## ErNi2ScO5 (Pmc21)
r2SCAN+U results
average volume per atom: 12.6 Å^3/atom

## VSc2Te5 (C2/m)
HSE06+D3 results
remark: the magnetic order is undecided
net magnetization: 0.23 Bohr magnetons per atom

## MnCoB (Pnma), (112) surface
DFT-r2SCAN results
specific surface energy: 2.44 J/m^2

## RhLaSb (Pnma)
DFT-r2SCAN results
rigidity modulus: 38 GPa
elastic modulus (E): 101 GPa

## SrZn2AsP (P21/m)
DFT-r2SCAN results
formation energy per atom: -0.82 eV per atom

## Sc12Co7B16 (P6/mmm)
DFT-r2SCAN results
average volume per atom: 11.6 Å^3/atom

## WCrF7 (P-1)
r2SCAN+U+rVV10 results
mass per unit volume: 5.36 g/cm3
formation energy with respect to competing phases: 26 meV/atom

## CaB2TeO6 (P1)
DFT-r2SCAN results
mass per unit volume: 3.85 g/cm3
formation energy with respect to competing phases: 82 meV/atom
E_coh: 5.68 eV per atom